compound; symmetry; system; method; result
CdMg2Se3; Cc; I incorporated on the Se sublattice (I_Se) (site 2 of 3), 1 in every 18 substituted; DFT-r2SCAN; "lattice parameter a 7.425 angstrom; b lattice parameter 12.84 angstrom; cell parameter along the c axis 7.450 angstrom; average of the 4 shortest interatomic distances from the doping site 2.986 angstrom; ΔV_atom/V_atom 2.842 %"
NiMoNb2; P4/mmm; Ti incorporated on the Nb sublattice (Ti_Nb), 1 in every 16 substituted; DFT-r2SCAN; "lattice parameter a 3.212 angstrom; cell parameter along the c axis 6.009 angstrom; average of the 14 shortest interatomic distances from the doping site 2.842 angstrom; ΔV_atom/V_atom -0.265 %"
GaCoMo; F-43m; vanadium incorporated on the Mo sublattice, 1 in every 8 substituted; DFT-r2SCAN; "lattice parameter a 5.572 angstrom; average of the 4 shortest interatomic distances from the doping site 2.415 angstrom; ΔV_atom/V_atom -0.526 %"
Ba4Ge2O; P21/m; Sn incorporated on the Ge sublattice (Sn_Ge) (site 1 of 2), 1 in every 8 substituted; DFT-r2SCAN; "lattice parameter a 7.980 angstrom; b lattice parameter 7.478 angstrom; cell parameter along the c axis 8.572 angstrom; average distance from the dopant site to its nearest neighbor 2.845 angstrom; ΔV_atom/V_atom 1.906 %"